At the r2SCAN level, tetragonal GaPd$_2$Sc$_3$ in P4/mmm (remark: metallic, and in good metals electrons carry most of the heat) shows a Wiedemann–Franz estimate of κ$_e$ at T = 300 K of 32 W m-1 K-1, a K/G of 2.88, a P-wave velocity V$_P$ of 4.94 km/s, a transverse sound velocity of 2.40 km/s, an average elastic wave velocity v$_m$ of 2.70 km/s, a Debye temperature of 306 K and a κ$_{min}$ of 0.78 W m-1 K-1.